PBEsol run on α-cristobalite SiO₂(101) with a single-silanol density of 4.9 nm⁻², band of the Si-O stretch of O bonded to Hf and Si (mixed with the Hf-O stretch of O bonded to Hf and Si; one mode per cell) at the reacting site after the step Hf-O-H* + TiCl4 → Hf-O-TiCl3* + HCl (earlier: HfCl4 binds at O-H and loses Cl as HCl, then H2O replaces the grafted group's Cl with OH, releasing HCl (three times)), lateral cell size 1.6 nm² (remark: not checked against measurements; the product may have lower forms) finished: infrared intensity (per cell, field normal to the surface) = 250 km/mol
PBEsol run on TiN(111) terminated by a full monolayer of NH on the next-layer N sites, band of the N-H stretch of NH bonded to three Ti (12 modes per cell), lateral cell size 0.9 nm² (remark: not checked against measurements; an idealized termination) finished: infrared intensity (per cell, field normal to the surface) = 9.2 km/mol
PBEsol run on (0001) face of beta-Si₃N₄ carrying 6.0 NH₂ sites and 6.0 NH sites per nm², band of the antisymmetric deformation of CH3 bonded to O (4 modes per cell) at the reacting site after the step N-H* + SiPh(OMe)3 → N-SiPh(OMe)2* + MeOH, lateral cell size 1.5 nm² (remark: not checked against measurements; the product may have lower forms; rough, from few k-points) finished: infrared intensity (per cell, summed over both in-plane directions) = 25 km/mol
PBEsol run on H/Si(001)-(2×1), band of the bend of GeH bonded to B, Ge and two Si (mixed with the Ge-B stretch of BH2 bonded to two Ge; 2 modes per cell) at the reacting site after the step BH3(g) + H* → BH2* + H2(g) (at a surface Ge atom next to Ge), lateral cell size 2.4 nm² (remark: not checked against measurements; the product may have lower forms) finished: infrared intensity (per cell, field normal to the surface) = 0.8 km/mol
PBEsol run on Ru(0001) (clean), band of the symmetric Ru-C stretch of CH2 bonded to C and three Ru (mixed with the skeletal bend at Ru bonded to C and 9 Ru; 2 modes per cell) at the reacting site after the step ZnEt* → Zn* + Et* (earlier: ZnEt2 dissociates at its bond to Et), lateral cell size 1.0 nm² (remark: not checked against measurements; the product may have lower forms) finished: infrared intensity (per cell, field normal to the surface) = 0.2 km/mol
PBEsol run on OH-functionalized 4H-SiC(0001) with one group per top-layer Si atom, band of the Mo-O stretch of O bonded to Mo (mixed with the bend of OH bonded to Si; one mode per cell) at the reacting site after the step O-H* + MoO2Cl2 → O-MoO2Cl* + HCl, lateral cell size 1.0 nm² (remark: not checked against measurements; an idealized termination; the product may have lower forms; rough, from few k-points) finished: infrared intensity (per cell, summed over both in-plane directions) = 150 km/mol
r2SCAN+rVV10 run on hydroxylated m-HfO₂(001) with 7.6 bridging OH/nm², band of the Hf-O stretch of O bonded to three Hf (mixed with the antisymmetric Hf-O stretch of O bonded to three Hf; the lower in wavenumber of 2 such; one mode per cell) at the reacting site after the step O-H* + O-HfCl3* → (O)2HfCl2* + HCl (earlier: HfCl4 binds at O-H and loses Cl as HCl; one surface proton had also moved), lateral cell size 1.1 nm² (remark: not checked against measurements; the product may have lower forms; less sure, as it couples to atoms that were held) finished: infrared intensity (per cell, field normal to the surface) = 0.1 km/mol
rev-vdW-DF2 run on bare Ir(111), band of the antisymmetric C-H stretch of CH2 bonded to C and Ir (one mode per cell) at the reacting site after the step ZnEt2 → ZnEt* + Et*, 1.0 nm² cell (remark: not checked against measurements; the product may have lower forms) finished: infrared intensity (per cell, field normal to the surface) = 0.0 km/mol
r2SCAN+rVV10 run on AlN(10-10), with one NH2 on each top Al and one H on each top N, band of the symmetric N-H stretch of hydrogen-bonded NH2 bonded to Al (one mode per cell) at the reacting site before the step N-H* + N-Hf(NH2)3* → (N)2Hf(NH2)2* + NH3 (earlier: HfCl4 binds at N-H and loses Cl as HCl, then NH3 replaces the grafted group's Cl with NH2, releasing HCl (three times)), 0.9 nm² cell (remark: not checked against measurements) finished: infrared intensity (per cell, field normal to the surface) = 0.5 km/mol
PBEsol run on Mo(110) (clean), band of the rock of CH3 bonded to two Mo and Pt (2 modes per cell) at the reacting site after the step Pt(MeCp)Me3 → Pt(MeCp)Me2* + Me*, lateral cell size 1.1 nm² (remark: not checked against measurements; other bonds also changed, which the equation doesn't show; the product may have lower forms) finished: infrared intensity (per cell, field normal to the surface) = 0.2 km/mol
rev-vdW-DF2 run on zinc-blende ZnS(110) with 1 ML of H₂S (one per surface Zn), one-third dissociated into SH and H, band of the Hf-Cl stretch of Cl bonded to Hf (mixed with the Zn-S stretch of SH bonded to Hf and Zn; one mode per cell) at the reacting site after the step S-H* + HfCl4 → S-HfCl3* + HCl, lateral cell size 1.2 nm² (remark: not checked against measurements; the product may have lower forms) finished: infrared intensity (per cell, field normal to the surface) = 1.5 km/mol
PBEsol run on a-InGaZnO₄ terminated by OH at an areal density of 6.9 nm⁻², band of the symmetric C-H stretch of CH3 bonded to Ga (one mode per cell) at the reacting site after the step O-GaMe2* + H2O → O-GaMe(OH)* + CH4 (earlier: GaMe3 binds at O-H and loses Me as CH4), lateral cell size 1.2 nm² (remark: not checked against measurements; one small patch, and a learned potential made the glass; the product may have lower forms) finished: infrared intensity (per cell, field normal to the surface) = 3.9 km/mol
PBEsol run on W(110) (clean), band of the skeletal bend at W bonded to S and 10 W (mixed with the skeletal bend at S bonded to C and three W; W-S stretch of S bonded to C and three W; one mode per cell) at the reacting site after the step EtSH → SEt* + H* (EtSH dissociates at a bond to H), lateral cell size 1.1 nm² (remark: not checked against measurements; the product may have lower forms) finished: infrared intensity (per cell, field normal to the surface) = 0.0 km/mol
rev-vdW-DF2 run on GaN(10-10), with one NH2 on each top Ga and one H on each top N, band of the rock of NH2 bonded to Ga (one mode per cell) at the reacting site after the step N-H* + SiMe3(NMe2) → N-SiMe3* + HNMe2, 1.0 nm² cell (remark: not checked against measurements; the product may have lower forms) finished: infrared intensity (per cell, field normal to the surface) = 0.2 km/mol